r2SCAN+rVV10 predicts that Ba2PrAlSe5 (space group Cmc2_1, orthorhombic) (remark: 4f moments left out) has a net moment of 0.00 μB per atom.
r2SCAN predicts that CaNd6Se8 (space group Fm-3m, cubic) (remark: 4f moments left out) has a net moment of 0.00 μB per atom.
r2SCAN+rVV10 predicts that Ag2InBSe4 (space group I-4, tetragonal) has a net moment of 0.00 μB per atom.
r2SCAN gives Mg3SiO5 (space group P6_3mc, hexagonal) a net moment of 0.00 μB per atom.
r2SCAN+rVV10 predicts that AgAlTeS (space group Cc, monoclinic) has a net moment of 0.00 μB per atom.
r2SCAN gives Ca11Au4In9 (space group Cmmm, orthorhombic) a net moment of 0.00 μB per atom.
r2SCAN+rVV10 predicts that BaCaMgSb2 (space group Cmc2_1, orthorhombic) has a net moment of 0.00 μB per atom.
r2SCAN+rVV10 gives CuAlGeSe4 (space group I-4, tetragonal) a net moment of 0.00 μB per atom.
r2SCAN+rVV10 predicts that Mg3CdO4 (space group Pmn21) has a net moment of 0.00 μB per atom.
r2SCAN predicts that Na2MgSn (space group P6_3/mmc, hexagonal) has a net moment of 0.00 μB per atom.
r2SCAN+U gives MgFe3Cr8O16 (space group P-4m2, tetragonal) (remark: the magnetic order is undecided) a net moment of 0.00 μB per atom.
r2SCAN gives TaGeSi (space group P3_212, trigonal) a net moment of 0.00 μB per atom.